Simulation summary

We ran strained cells' levels (r2SCAN, without spin-orbit coupling) on CuZn2AlTe4 (I-42m) and found that its electrons' deformation potential is 6.7 eV.

We ran strained cells' levels (r2SCAN, without spin-orbit coupling) on tetragonal Ag2BeGeO4 (No. 82) and found that its electrons' deformation potential is 3.2 eV.

When monoclinic ZnGeAsP (No. 9) (temperature: 600, bands: hse06, carriers: electrons, doping: 19) is calculated with strained cells' levels (r2SCAN, without spin-orbit coupling), the electrons' deformation potential is 5.5 eV.

We ran strained cells' levels (r2SCAN, without spin-orbit coupling) on kesterite-type Cu2ZnSiTe4 (temperature: 600, bands: hse06, carriers: electrons, doping: 19) and found that its electrons' deformation potential is 4.0 eV.

We ran strained cells' levels (r2SCAN, without spin-orbit coupling) on orthorhombic Mg2ZnS3 (No. 36) (temperature: 600, bands: hse06, carriers: electrons, doping: 19) and found that its electrons' deformation potential is 4.5 eV.

We ran strained cells' levels (r2SCAN, without spin-orbit coupling) on β-GaS and found that its electrons' deformation potential is 2.7 eV.

We ran strained cells' levels (r2SCAN, without spin-orbit coupling) on ZnAl2O4 spinel and found that its electrons' deformation potential is 8.2 eV.

We ran strained cells' levels (r2SCAN, without spin-orbit coupling) on Pb2Bi2Te4Se (P-3m1) and found that its electrons' deformation potential is 3.8 eV.

When tetragonal MgZn4Se5 (No. 82) (temperature: 900, bands: hse06, carriers: electrons, doping: 19) is calculated with strained cells' levels (r2SCAN, without spin-orbit coupling), the electrons' deformation potential is 5.8 eV.

We ran strained cells' levels (r2SCAN, without spin-orbit coupling) on rhombohedral Pb3CdSe4 (No. 166) (temperature: 600, bands: hse06, carriers: electrons, doping: 19) and found that its electrons' deformation potential is 2.5 eV.

When triclinic Sc4Al4O11 (No. 1) is calculated with strained cells' levels (r2SCAN, without spin-orbit coupling), the electrons' deformation potential is 1.1 eV.

We ran strained cells' levels (r2SCAN, without spin-orbit coupling) on orthorhombic MgSnN2 and found that its electrons' deformation potential is 2.0 eV.

We ran strained cells' levels (r2SCAN, without spin-orbit coupling) on orthorhombic Zn2PN3 (No. 36) and found that its electrons' deformation potential is 7.7 eV.

We ran strained cells' levels (r2SCAN, without spin-orbit coupling) on wurtz-stannite Ag2CdGeS4 (temperature: 600, bands: hse06, carriers: electrons, doping: 19) and found that its electrons' deformation potential is 4.9 eV.

We ran strained cells' levels (r2SCAN, without spin-orbit coupling) on orthorhombic Ba2ZnAs2 (No. 72) and found that its electrons' deformation potential is 2.3 eV.

We ran strained cells' levels (r2SCAN, without spin-orbit coupling) on tetragonal AgInGeSe4 (No. 82) and found that its electrons' deformation potential is 2.4 eV.

When tetragonal NaInS2 (No. 122) is calculated with strained cells' levels (r2SCAN, without spin-orbit coupling), the electrons' deformation potential is 2.1 eV.

We ran strained cells' levels (r2SCAN, without spin-orbit coupling) on SbS2 (P21) and found that its electrons' deformation potential is 1.6 eV.

When monoclinic SiBr2Cl (No. 12) is calculated with strained cells' levels (r2SCAN, without spin-orbit coupling), the electrons' deformation potential is 0.8 eV.

We ran strained cells' levels (r2SCAN, without spin-orbit coupling) on zircon ScVO4 and found that its electrons' deformation potential is 1.0 eV.

When tetragonal Be4Te3Se (No. 121) (temperature: 900, bands: hse06, carriers: electrons, doping: 19) is calculated with strained cells' levels (r2SCAN, without spin-orbit coupling), the electrons' deformation potential is 2.5 eV.

When trigonal Mg2ZnAs2 (No. 156) is calculated with strained cells' levels (r2SCAN, without spin-orbit coupling), the electrons' deformation potential is 2.2 eV.

When monoclinic AgCd2GaSe2S2 (No. 8) is calculated with strained cells' levels (r2SCAN, without spin-orbit coupling), the electrons' deformation potential is 3.8 eV.

We ran strained cells' levels (r2SCAN, without spin-orbit coupling) on rhombohedral In6TeO12 (No. 148) and found that its electrons' deformation potential is 7.1 eV.